Computed values

[DFT (r2SCAN)] In2CdIrRb (No. 123): Fermi-level density of states = 0.19 per eV per atom
[DFT (r2SCAN)] Ga5La3 (No. 63): Fermi-level density of states = 0.53 per eV per atom
[DFT (r2SCAN)] W4Zr9B (No. 194): Fermi-level density of states = 0.71 per eV per atom
[DFT (r2SCAN)] CuFeLaSi2 (No. 119): Fermi-level density of states = 0.46 per eV per atom
[DFT (r2SCAN)] Al3Ti4Sc2C3 (No. 15): Fermi-level density of states = 0.38 per eV per atom
[DFT (r2SCAN)] CuZr3Hf3Sb2 (No. 189): Fermi-level density of states = 0.63 per eV per atom
[DFT (r2SCAN)] GaLaC (No. 12): Fermi-level density of states = 0.21 per eV per atom
[r²SCAN+rVV10] Ho6MnBi2 (P-62m): Fermi-level density of states = 0.35 per eV per atom
[DFT (r2SCAN)] LaMn2B6 (Immm): Fermi-level density of states = 0.25 per eV per atom
[DFT (r2SCAN)] LuRuGa2 (P21/m): Fermi-level density of states = 0.43 per eV per atom
[DFT (r2SCAN)] GaAgCu (No. 12): Fermi-level density of states = 0.24 per eV per atom
[DFT (r2SCAN)] Ag3Zn6Ga2 (C2/m): Fermi-level density of states = 0.27 per eV per atom
[DFT (r2SCAN)] Al3PdMg2 (No. 166): Fermi-level density of states = 0.34 per eV per atom
[DFT (r2SCAN)] Y3In2Al4 (C2/m): Fermi-level density of states = 0.35 per eV per atom
[DFT (r2SCAN)] Al7ZnEu2 (No. 99): Fermi-level density of states = 0.25 per eV per atom
[DFT (r2SCAN)] Mo4NbHf (No. 65): Fermi-level density of states = 0.48 per eV per atom